Simulation summary

rev-vdW-DF2 run on solid Rh(C6H8)(C5H4Me) (C6H8 has SMILES C1=CCCC=C1), P21/c molecular solid, 4 f.u. in each primitive cell, hypothetical packing borrowed from the analogous iridium compound finished: average Rh–C bond length = 2.191 Å, closest intermolecular C···H contact = 2.73 Å, intermolecular d_min(H···H) = 2.29 Å, intermolecular d_min(C···C) = 3.56 Å, closest intermolecular Rh···C contact = 4.26 Å
rev-vdW-DF2 run on solid Rh(C16H27)(C2H4)2 (C16H27 has SMILES Cc1c(C(C)C)c(C(C)C)[c-](C)c1C(C)C), 4 formula units per primitive cell of the P21/c molecular crystal finished: average Rh–C bond length = 2.194 Å, intermolecular d_min(H···H) = 2.21 Å, closest intermolecular C···H contact = 2.89 Å, intermolecular d_min(C···C) = 3.66 Å
rev-vdW-DF2 run on solid Rh(C8H12)(C9H7) (C8H12 has SMILES CC1=C(C)C(C)=C1C, C9H7 has SMILES c1cc[c-]2cccc2c1), molecular crystal, space group P21, 2 formula units per primitive cell, hypothetical packing copied from the Co analogue finished: average Rh–C bond length = 2.189 Å, closest intermolecular C···H contact = 2.63 Å, intermolecular d_min(H···H) = 2.32 Å, intermolecular d_min(C···C) = 3.56 Å